DFT results

* Zr3Hf2TiGe2P [Amm2, #38]: LAK (remark: doubtful: it includes the strain energy of another functional's geometry) ΔE_mix vs. P-62m Zr3Ti3Ge2P and P-62m Zr3Hf3Ge2P 7.714 meV per atom